Simulation summary

[PBEsol] Heusler AuAgZn2(110) surface, 8.8 Å slab: workfunction = 4.8 eV
[LDA] SnPtSe4, nanosheet: CBM depth below vacuum = 4.9 eV
[r2SCAN] Hf3ZrC4 (Pmmm, #47), neutral vacant hafnium site (site 1 of 2), 32 atoms/cell: electronic density of states near the Fermi level (within about 0.4 eV) = 0.241 states/eV per atom
[LDA] NbWMo2S8 (Pmm2) (remark: doubtful: it includes the strain energy of another functional's geometry): WMoS4–NbMoS4 mixing energy (Pmmn endmembers as reference) = 1.569 meV per atom
[PBE] YPbPS, (110)-cut slab, thickness ≈ 12 Å, indices referred to the ordered cell, Bi substituted for the outermost Y: workfunction = 3.7 eV
[LDA] Be3ZnO3Se (Pm), In substituting for Zn, 1 in 4 (remark: doubtful: it includes the strain energy of another functional's geometry): energy of substitution = 1.5 eV
[vdW-DF-cx] antifluorite potassium sulfide(111) surface, 12.5 Å slab (remark: doubtful: it includes the strain energy of another functional's geometry): surface energy γ = 0.3 J/m2
[SevenNet-0 (machine-learned potential)] Th3Si2(101) surface (P4/mbm, #127), 3.6 Å slab: surface energy γ = 1.3 J/m2
[LDA] MnFeNi2 (Pmmm), (110) surface, 8.0 Å film (remark: not the ground state): electronic density of states near the Fermi level (within about 0.2 eV) = 1.364 states/eV per atom, spin polarization P close to the Fermi level = -6.67 %, largest atomic spin magnetic moment = 3.481 μB
[r2SCAN] ScGa3Al2N6 (Cm, #8): electron effective mass = 0.27 m_e
[PBE] TiVO4(100) surface (Cmmm, #65), 9.8 Å slab: surface energy γ = 0.6 J/m2
[r2SCAN] wurtzite AlN (P63mc), (10-10) surface, 13.5 Å film: CBM depth below vacuum = 2.6 eV; vs observed: AlN (P63mc): electron affinity = 1.9 eV
[PBEsol] Pb2TeS (P4/mmm, #123): lattice parameter a = 4.383 angstrom, cell parameter along the c axis = 6.202 angstrom
[PW91] Rh2CoNi2Al5 (C2/m), (100) surface, 5.9 Å film (remark: doubtful: it includes the strain energy of another functional's geometry): surface energy γ = 1.9 J/m2
[PET-OMat-S (machine-learned potential)] ZrTiSi4 (Amm2), (010) surface, 5.4 Å film: surface energy γ = 1.9 J/m2
[PBEsol] tungsten dioxide, (110)-cut slab, about 10 Å thick, with sulfur in place of the outermost oxygen: mean NN distance = 2.002 angstrom, z_max − z_min of the atomic positions = 11.18 angstrom, shortest interatomic distance between a substituted site and the remainder of the film = 2.410 angstrom